Computed values

Calculations on Li2BaMg(PO4)2 (space group P-3) (temperature: 300, mass of: Li, mass: 1.0) with Boltzmann equation in the hybrid HSE06, with Li's mass set to 1 yield a proportion of lattice thermal conductivity due to interband phonon tunnelling at 300 K (Boltzmann transport, HSE06, modified mass for one element) of 10.98 %, a Γ_4ph/Γ_total of heat-carrying modes (300 K, BTE, HSE06, modified mass for one element) of 9.7 %, a κ_L-weighted median phonon MFP at 300 K (HSE06 BTE, one element's atomic mass modified) of 22.0 nm, a κ_lat(300 K) along the a axis from the BTE with HSE06 force constants and mass substitution on one element of 3.43 W m-1 K-1, a lattice thermal conductivity along the b axis at 300 K from the Boltzmann transport equation in HSE06 with the atomic mass of one element changed of 3.43 W m-1 K-1 and a c-axis κ_L at 300 K (HSE06, phonon BTE, one element's mass modified) of 2.39 W m-1 K-1.